Relaxed structures from a DFT study of Si on In's site next to interstitial O in In2O3 (Ia-3)

They can include metastable forms, forms that only their symmetry keeps from distorting, and reference structures, such as a clean host or a free molecule. Many lattices were held, and may come from another functional. Learned potentials proposed many of the starting structures, and made any amorphous part.

A supercell with the defect (31 In, 49 O and 1 Si atoms, charge -1), relaxed in r2SCAN:
81
Lattice="0 10.157 0 0 0 -10.157 -10.157 0 0" pbc="T T T"
In -2.48 7.277 -10.156
In -7.737 2.836 -10.073
In -5.123 10.027 -10.084
O -8.682 6.427 -9.201
O -1.439 8.884 -9.183
O -6.549 1.293 -9.149
O -3.612 3.704 -9.049
O -1.025 1.524 -8.885
O -4.111 6.45 -8.894
O -9.257 3.727 -8.837
O -6.095 8.655 -8.796
O -8.832 9.203 -8.761
O -3.788 0.954 -8.735
O -6.417 4.058 -8.693
O -1.317 6.067 -8.721
In -10.139 7.641 -7.968
In -5.084 2.52 -7.898
In -2.193 0.047 -7.64
In -7.948 5.095 -7.619
In -2.859 5.094 -7.603
In -7.304 10.128 -7.596
In -0.021 2.577 -7.287
In -5.06 7.588 -7.292
O -8.826 1.001 -6.527
O -1.318 4.139 -6.545
O -6.382 6.032 -6.488
O -0.942 8.782 -6.452
O -3.725 9.201 -6.519
O -6.051 1.41 -6.393
O -9.152 6.511 -6.447
O -4.1 3.65 -6.332
O -1.438 1.344 -6.086
O -8.671 3.754 -6.064
O -3.632 6.454 -6.097
O -6.482 8.809 -6.046
In -10.145 0.029 -5.089
In -5.044 0.013 -5.085
In -7.597 2.218 -5.073
In -2.474 2.914 -5.059
In -0.008 5.093 -5.054
In -7.603 7.261 -5.08
In -2.483 7.973 -5.101
In -4.997 5.111 -5.047
O -1.255 6.56 -4.239
O -3.684 1.456 -4.059
O -6.345 3.707 -4.065
O -8.736 8.798 -4.141
O -0.75 3.435 -3.987
O -4.091 8.737 -3.764
O -6.426 0.908 -3.667
O -9.111 1.389 -3.739
O -3.274 4.534 -3.746
O -8.74 6.029 -3.652
O -5.999 6.482 -3.729
O -1.337 9.286 -3.65
In -0.016 7.614 -2.902
In -5.185 2.402 -2.726
In -7.281 5.038 -2.523
In -7.969 10.133 -2.548
In -2.898 10.135 -2.542
In -0.004 2.597 -2.283
Si -2.871 4.643 -2.165
In -5.042 7.597 -2.215
O -3.532 6.024 -1.551
O -3.848 3.53 -1.497
O -1.418 1.133 -1.446
O -8.906 4.127 -1.43
O -1.505 4.126 -1.368
O -9.179 8.805 -1.368
O -6.439 9.106 -1.437
O -4.258 1.091 -1.338
O -6.324 3.538 -1.292
O -0.811 6.805 -1.175
O -8.803 1.362 -0.986
O -6.393 6.349 -0.971
O -3.667 8.701 -0.961
In -2.711 2.208 -0.095
In -0.004 5.202 -0.103
In -0.043 0.043 -0.023
In -5.066 4.915 -0.025
In -7.638 7.934 -0.05

A supercell with the defect (31 In, 49 O and 1 Si atoms, charge -1), relaxed in HSE06:
81
Lattice="0 10.157 0 0 0 -10.157 -10.157 0 0" pbc="T T T"
In -7.74 2.832 -10.077
In -5.128 10.026 -10.085
O -8.676 6.426 -9.2
O -1.44 8.884 -9.179
O -6.556 1.291 -9.142
O -3.612 3.701 -9.043
O -1.029 1.515 -8.883
O -4.1 6.443 -8.889
O -9.248 3.726 -8.84
O -6.093 8.655 -8.798
O -8.832 9.194 -8.761
O -3.794 0.957 -8.735
O -6.412 4.053 -8.688
O -1.31 6.075 -8.726
In -10.137 7.641 -7.964
In -5.085 2.52 -7.892
In -2.196 0.047 -7.641
In -7.943 5.094 -7.618
In -2.851 5.094 -7.604
In -7.308 10.128 -7.596
In -0.022 2.578 -7.293
In -5.058 7.585 -7.292
O -8.829 1.006 -6.529
O -1.313 4.136 -6.55
O -6.378 6.038 -6.484
O -9.139 6.512 -6.452
O -0.945 8.793 -6.457
O -3.728 9.198 -6.518
O -6.056 1.41 -6.39
O -4.09 3.653 -6.328
O -1.441 1.347 -6.092
O -8.667 3.752 -6.071
O -3.629 6.453 -6.099
O -6.482 8.811 -6.054
In -10.148 0.031 -5.092
In -5.048 0.013 -5.084
In -7.6 2.218 -5.073
In -2.47 2.915 -5.056
In -0.002 5.094 -5.057
In -7.6 7.261 -5.08
In -2.483 7.98 -5.106
In -4.993 5.111 -5.046
O -1.228 6.585 -4.271
O -3.692 1.462 -4.055
O -6.344 3.707 -4.058
O -8.736 8.797 -4.137
O -0.748 3.437 -3.993
O -4.087 8.742 -3.765
O -6.43 0.911 -3.665
O -9.111 1.384 -3.743
O -3.273 4.532 -3.732
O -8.731 6.033 -3.655
O -5.995 6.481 -3.73
O -1.34 9.293 -3.652
In -0.017 7.618 -2.907
In -5.192 2.399 -2.72
In -7.281 5.038 -2.522
In -7.974 10.131 -2.55
In -2.904 10.138 -2.545
In -0.011 2.595 -2.288
Si -2.88 4.635 -2.15
In -5.045 7.597 -2.216
O -3.858 3.524 -1.489
O -3.538 6.015 -1.537
O -1.429 1.14 -1.442
O -8.915 4.121 -1.436
O -1.513 4.122 -1.363
O -9.175 8.809 -1.366
O -6.444 9.103 -1.435
O -4.263 1.083 -1.337
O -6.333 3.544 -1.289
O -0.811 6.803 -1.185
O -8.814 1.363 -0.99
O -6.389 6.348 -0.979
O -3.671 8.692 -0.967
In -2.721 2.202 -0.09
In -10.155 5.209 -0.109
In -0.045 0.042 -0.021
In -5.069 4.915 -0.016
In -2.475 7.278 -0.003
In -7.637 7.934 -0.048

A supercell with the defect (31 In, 49 O and 1 Si atoms, charge -1), relaxed in PBEsol:
81
Lattice="0 10.157 0 0 0 -10.157 -10.157 0 0" pbc="T T T"
In -2.481 7.277 -10.151
In -7.737 2.84 -10.073
In -5.122 10.029 -10.085
O -8.682 6.429 -9.195
O -1.434 8.882 -9.178
O -6.546 1.297 -9.149
O -3.613 3.706 -9.049
O -1.027 1.523 -8.886
O -4.108 6.446 -8.891
O -9.257 3.731 -8.834
O -6.096 8.656 -8.796
O -8.829 9.203 -8.765
O -3.786 0.958 -8.74
O -6.417 4.058 -8.694
O -1.315 6.07 -8.72
In -10.136 7.642 -7.967
In -5.084 2.52 -7.903
In -2.192 0.049 -7.642
In -7.948 5.093 -7.616
In -2.86 5.095 -7.602
In -7.301 10.129 -7.596
In -0.021 2.578 -7.287
In -5.059 7.587 -7.291
O -8.824 1.005 -6.527
O -1.319 4.138 -6.54
O -6.384 6.034 -6.484
O -0.942 8.787 -6.452
O -3.723 9.198 -6.519
O -6.052 1.407 -6.396
O -9.152 6.509 -6.444
O -4.098 3.651 -6.335
O -1.435 1.346 -6.088
O -8.678 3.753 -6.063
O -3.635 6.454 -6.095
O -6.477 8.808 -6.049
In -10.144 0.03 -5.091
In -5.043 0.011 -5.086
In -7.599 2.216 -5.075
In -2.476 2.913 -5.059
In -0.011 5.094 -5.052
In -7.603 7.26 -5.079
In -2.482 7.974 -5.102
In -5 5.11 -5.047
O -1.268 6.551 -4.225
O -3.687 1.454 -4.06
O -6.351 3.708 -4.065
O -8.737 8.798 -4.139
O -0.76 3.441 -3.976
O -3.273 4.541 -3.76
O -4.087 8.735 -3.763
O -6.428 0.909 -3.672
O -9.113 1.387 -3.74
O -8.747 6.033 -3.652
O -6.004 6.48 -3.728
O -1.336 9.283 -3.654
In -0.02 7.615 -2.903
In -5.186 2.405 -2.732
In -7.282 5.041 -2.523
In -7.971 10.131 -2.549
In -2.899 10.133 -2.544
In -0.004 2.593 -2.279
Si -2.857 4.648 -2.171
In -5.044 7.597 -2.213
O -3.845 3.526 -1.502
O -3.535 6.03 -1.544
O -1.415 1.127 -1.445
O -8.904 4.122 -1.426
O -9.181 8.802 -1.365
O -6.439 9.109 -1.436
O -4.256 1.092 -1.342
O -6.32 3.546 -1.293
O -1.497 4.113 -1.349
O -0.821 6.794 -1.182
O -8.801 1.361 -0.99
O -6.393 6.353 -0.974
O -3.668 8.703 -0.96
In -2.708 2.211 -0.101
In 0 5.204 -0.1
In -0.042 0.045 -0.021
In -5.062 4.915 -0.03
In -7.638 7.935 -0.049

A supercell with the defect (31 In, 49 O and 1 Si atoms, charge -1), relaxed in RPBE:
81
Lattice="0 10.157 0 0 0 -10.157 -10.157 0 0" pbc="T T T"
In -7.742 2.836 -10.063
In -2.483 7.274 -10.146
In -5.119 10.029 -10.082
O -6.554 1.288 -9.155
O -8.667 6.421 -9.194
O -1.448 8.887 -9.179
O -3.593 3.71 -9.053
O -1.023 1.541 -8.897
O -4.119 6.453 -8.905
O -9.269 3.727 -8.835
O -6.099 8.642 -8.802
O -8.837 9.208 -8.759
O -3.786 0.956 -8.733
O -6.412 4.061 -8.685
O -1.311 6.063 -8.703
In -10.136 7.641 -7.968
In -5.081 2.517 -7.908
In -2.193 0.048 -7.642
In -7.95 5.094 -7.611
In -2.863 5.095 -7.599
In -7.302 10.124 -7.595
In -0.024 2.577 -7.283
In -5.057 7.588 -7.293
O -8.832 1.003 -6.54
O -1.315 4.144 -6.544
O -6.378 6.028 -6.495
O -3.726 9.196 -6.531
O -6.05 1.414 -6.395
O -9.163 6.519 -6.43
O -0.939 8.769 -6.44
O -4.107 3.637 -6.335
O -1.448 1.336 -6.083
O -8.67 3.762 -6.053
O -3.624 6.451 -6.093
O -6.486 8.81 -6.043
In -10.143 0.029 -5.089
In -5.036 0.011 -5.091
In -7.597 2.218 -5.077
In -2.479 2.91 -5.061
In -7.602 7.258 -5.076
In -2.477 7.963 -5.09
In -5.002 5.109 -5.05
In -0.019 5.098 -5.041
O -1.311 6.515 -4.17
O -3.676 1.447 -4.063
O -6.358 3.714 -4.073
O -8.729 8.801 -4.143
O -0.759 3.431 -3.977
O -3.272 4.544 -3.771
O -4.088 8.724 -3.771
O -6.42 0.902 -3.671
O -9.11 1.395 -3.744
O -6.003 6.489 -3.733
O -8.754 6.032 -3.637
O -1.325 9.283 -3.638
In -0.021 7.61 -2.897
In -5.184 2.409 -2.741
In -7.281 5.038 -2.522
In -7.965 10.132 -2.55
In -2.899 10.131 -2.54
In -10.155 2.592 -2.277
Si -2.853 4.664 -2.186
In -5.037 7.597 -2.215
O -3.51 6.059 -1.583
O -1.406 1.122 -1.459
O -3.856 3.559 -1.509
O -8.906 4.128 -1.431
O -1.504 4.118 -1.353
O -9.18 8.796 -1.365
O -6.429 9.113 -1.449
O -4.254 1.112 -1.335
O -6.327 3.526 -1.292
O -0.806 6.809 -1.159
O -8.789 1.353 -0.987
O -6.395 6.348 -0.97
O -3.656 8.718 -0.953
In -2.692 2.222 -0.108
In -0.003 5.199 -0.094
In -7.638 7.933 -0.056
In -0.046 0.042 -0.024
In -5.064 4.911 -0.032
